1. an In vacancy with added 3 H near the interface of amorphous Al2O3 on bixbyite In2O3(001), 3.7 Å into the bixbyite In2O3 from interface 1: TASK (remark: one site in one model; shallow levels aren't counted) thermodynamically stable charge state for all Fermi levels in the gap of bixbyite In2O3 0.00 e